Calculated properties

BEEF-vdW on rev-vdW-DF2 geometries gives an ordered monolayer of the sulfonic acid C6H6O3S (R-SO3H → RSO3* + H*, R = phenyl, H* on a surface anion) on bare β-Ga2O3(010) (remark: this kind of calculation missed its lab check) a packing density with the lowest energy per molecule (out of 1.46, 2.91 and 4.37) of 1.46 molecules/nm². BEEF-vdW on rev-vdW-DF2 geometries predicts that an ordered monolayer of the phosphonic acid C11H25O4P (R-PO(OH)2 → RPO3H* + ½ H2, R = 11-hydroxyundecyl) on pristine (111) facet of Au (remark: this kind of calculation missed its lab check; without the herringbone reconstruction) has a packing density with the lowest energy per molecule (out of 3.43, 3.92 and 4.58) of 3.43 molecules/nm². BEEF-vdW on rev-vdW-DF2 geometries gives an ordered monolayer of the carboxylic acid C3H6O2 (R-COOH → RCOO* + ½ H2, R = ethyl) on pristine (111) facet of Ir (remark: this kind of calculation missed its lab check) a packing density with the lowest energy per molecule (out of 3.93, 4.49 and 5.24) of 4.49 molecules/nm². optB88-vdW on rev-vdW-DF2 geometries gives an ordered monolayer of the sulfonic acid C18H38O3S (R-SO3H → RSO3* + H*, R = octadecyl, H* on a surface anion) on pristine (100) face of MgO (remark: this kind of calculation missed its lab check) a packing density with the lowest energy per molecule (out of 3.25, 3.79 and 4.55) of 4.55 molecules/nm². r²SCAN+rVV10 on rev-vdW-DF2 geometries gives an ordered monolayer of the carboxylic acid C13H23F3O2 (R-COOH → RCOO* + ½ H2, R = 12,12,12-trifluorododecyl) on pristine (111) facet of Ag (remark: this kind of calculation missed its lab check) a packing density with the lowest energy per molecule (out of 3.47, 3.97 and 4.63) of 4.63 molecules/nm². rev-vdW-DF2 gives an ordered monolayer of the sulfonic acid C6H6O3S (R-SO3H → RSO3* + H*, R = phenyl, H* on a surface anion) on bare tetragonal SrTiO3(001), TiO2-ended (remark: this kind of calculation missed its lab check) a packing density with the lowest energy per molecule (out of 2.2, 3.3 and 4.95) of 3.30 molecules/nm². r²SCAN+rVV10 on rev-vdW-DF2 geometries predicts that an ordered monolayer of the phosphonic acid C12H27O3P (R-PO(OH)2 → RPO3H* + ½ H2, R = dodecyl) on bare WC(0001), ending in W (remark: this kind of calculation missed its lab check) has a packing density with the lowest energy per molecule (out of 3.42, 3.9 and 4.55) of 4.55 molecules/nm². rev-vdW-DF2 predicts that an ordered monolayer of the thiol C6H5F9S (R-SH → RS* + H*, R = 1H,1H,2H,2H-perfluorohexyl, H* on a surface anion) on clean wz-ZnO(101̄0) surface (remark: this kind of calculation missed its lab check) has a packing density with the lowest energy per molecule (out of 1.99, 2.39 and 2.98) of 1.99 molecules/nm². BEEF-vdW on rev-vdW-DF2 geometries predicts that an ordered monolayer of the carboxylic acid C8H8O2 (R-COOH → RCOO* + ½ H2, R = benzyl) on pristine (0001) facet of Ru (remark: this kind of calculation missed its lab check) has a packing density with the lowest energy per molecule (out of 3.17, 3.97 and 4.54) of 3.97 molecules/nm². r²SCAN+rVV10 on rev-vdW-DF2 geometries gives an ordered monolayer of the phosphonic acid C11H26NO3P (R-PO(OH)2 → RPO3H* + H*, R = 11-aminoundecyl, H* on a surface anion) on pristine m-ZrO₂(1̄11) (remark: this kind of calculation missed its lab check; at one density or more, a proton has passed between the heads, so the equation gives their average form; at one density or more, protons moved, so the layer isn't quite the equation's product) a packing density with the lowest energy per molecule (out of 2.25 and 4.51) of 2.25 molecules/nm². BEEF-vdW on rev-vdW-DF2 geometries gives an ordered monolayer of the carboxylic acid C11H5F17O2 (R-COOH → RCOO* + ½ H2, R = 1H,1H,2H,2H-perfluorodecyl) on pristine (111) facet of Rh (remark: this kind of calculation missed its lab check) a packing density with the lowest energy per molecule (out of 2.3, 2.68 and 3.22) of 2.68 molecules/nm². rev-vdW-DF2 gives an ordered monolayer of the alcohol C4H10O (R-OH → RO* + ½ H2, R = butyl) on pristine (100) facet of Cu (remark: this kind of calculation missed its lab check) a packing density with the lowest energy per molecule (out of 3.94, 4.51 and 5.26) of 4.51 molecules/nm². rev-vdW-DF2 predicts that an ordered monolayer of the phosphonic acid C12H27O3P (R-PO(OH)2 → RPO3H* + ½ H2, R = dodecyl) on unpassivated θ-TaN(0001), Ta-terminated (remark: this kind of calculation missed its lab check; at one density or more, a head's P has sunk onto the metal, so it's no plain phosphonate; at one density or more, a packing with broken molecules is lower, so the layer may not last; at one density or more, a proton has passed between the heads, so the equation gives their average form; at one density or more, a packing that reacted further is lower, so the layer may not last) has a packing density with the lowest energy per molecule (out of 3.36, 3.84 and 4.48) of 3.84 molecules/nm². rev-vdW-DF2 gives an ordered monolayer of the thiol C4H10S (R-SH → RS* + ½ H2, R = butyl) on pristine (100) face of ZrN (remark: this kind of calculation missed its lab check) a packing density with the lowest energy per molecule (out of 3.18, 3.82 and 4.77) of 3.18 molecules/nm². rev-vdW-DF2 gives an ordered monolayer of the amine C12H27N (R-NH2 → RNH2*, R = dodecyl) on pristine (110) facet of Nb (remark: this kind of calculation missed its lab check) a packing density with the lowest energy per molecule (out of 3.72, 4.34 and 5.21) of 3.72 molecules/nm². optB88-vdW on rev-vdW-DF2 geometries gives an ordered monolayer of the aminosilane C16H37NSi (O-H* + R-SiMe2(NMe2) → O-SiMe2R* + HNMe2, R = dodecyl) on (0001) face of 4H-SiC fully covered with OH, one on each surface Si atom (remark: this kind of calculation missed its lab check; on the hexagonally stacked one of this polytype's two terraces; at one density or more, the reference surface relaxed to a lower form) a packing density with the lowest energy per molecule (out of 2.04, 2.44 and 3.05) of 2.04 molecules/nm². rev-vdW-DF2 gives an ordered monolayer of the thiol C6H5F9S (R-SH → RS* + H*, R = 1H,1H,2H,2H-perfluorohexyl, H* on a surface anion) on uncoated rutile-phase TiO₂(110) (remark: this kind of calculation missed its lab check; sensitive to the slab's thickness; at one density or more, protons moved, so the layer isn't quite the equation's product) a packing density with the lowest energy per molecule (out of 2.09, 2.61 and 3.49) of 2.09 molecules/nm². BEEF-vdW on rev-vdW-DF2 geometries gives an ordered monolayer of the thiol C11H24OS (R-SH → RS* + ½ H2, R = 11-hydroxyundecyl) on bare RuAl(110) (remark: this kind of calculation missed its lab check; r2SCAN+rVV10's magnetism here may be an artefact) a packing density with the lowest energy per molecule (out of 3.19, 3.99 and 5.32) of 3.99 molecules/nm². optB88-vdW on rev-vdW-DF2 geometries gives an ordered monolayer of the carboxylic acid C5H10O2 (R-COOH → RCOO* + ½ H2, R = butyl) on bare Ta(110) (remark: this kind of calculation missed its lab check; at one density or more, a carboxylate has bent over, and binds through its carbon too) a packing density with the lowest energy per molecule (out of 3.72, 4.35 and 5.21) of 3.72 molecules/nm².